formula	system	method	remark	mean Cl-W ICOHP (added Cl bonded to 1 W) [eV]	mean Cl-W bond order ICOBI (added Cl bonded to 1 W)
pristine monoclinic WO3(001) slab after adding 1.8 HCl per nm² as adsorbate	1.08 nm² supercell	r²SCAN+rVV10	from a provisional projection	-4.85	0.82